Computed values

PBEsol run on Mg4PdCu2 [R-3m] finished: elastic stiffness coefficient c33 = 98.92 GPa, elastic stiffness coefficient c44 = 32.34 GPa, VRH Poisson's ratio = 0.307, v_L (polycrystal) = 4.777 km/s, isotropic aggregate V_S = 2.520 km/s, Debye temperature from elastic constants = 326.2 K
HSE06+D3 run on AlGa7Se5S3 [P3m1, #156], +2.25% shear strain between [1-100] and [11-20] finished: mean NN distance = 2.399 angstrom, shortest Se nearest-neighbour distance = 2.417 angstrom, longest Se–X distance (X = first-shell neighbor) = 2.445 angstrom